CrV2O6 (P-1) was studied in r²SCAN+U, where its magnetic moment per atom equals 0.44 μB per atom.

Within r2SCAN meta-GGA, Ca2La3N4 (C2/m) is found to have a magnetic moment per atom of 0.00 μB per atom.

TiNbO4 (I-4m2) was studied in r²SCAN+U, where its magnetic moment per atom equals 0.14 μB per atom.

Within r2SCAN meta-GGA, BaVS3 (Cc) is found to have a magnetic moment per atom of 0.20 μB per atom.

Within r2SCAN meta-GGA, NaLi3U2S6 (C2/m) is found to have a magnetic moment per atom of 0.33 μB per atom.

LaCeCu2O2Te2 (Pm) was studied in r2SCAN meta-GGA, where its magnetic moment per atom equals 0.12 μB per atom.

Within r2SCAN meta-GGA, Np3O8 (Cmmm) is found to have a magnetic moment per atom of 0.00 μB per atom.

Within r²SCAN+rVV10, Y4IrTe3 (Cmmm) is found to have a magnetic moment per atom of 0.00 μB per atom.

SrCa3 (C2/m) was studied in r2SCAN meta-GGA, where its magnetic moment per atom equals 0.00 μB per atom.

Y2ZrNi2 (Immm) was studied in r2SCAN meta-GGA, where its magnetic moment per atom equals 0.00 μB per atom.

Within r2SCAN meta-GGA, SnSb3(PO4)4 (Pm) is found to have a magnetic moment per atom of 0.00 μB per atom.

Ba4PtCuZn2 (Amm2) was studied in r²SCAN+rVV10, where its magnetic moment per atom equals 0.00 μB per atom.